Calculated properties

At the RPBE//rev-vdW-DF2 level, atomic H on NH-precovered Rh(111) (6.0 NH/nm²) (slab area 1.01 × 10⁻¹⁴ cm² per cell) (remark: the same calculation in rev-vdW-DF2 missed its lab check on clean surfaces) shows a formation energy referenced to gas-phase H2 of -0.26 eV and a change in adsorbate binding energy from the clean surface (positive = weakened, negative = strengthened) of 0.11 eV.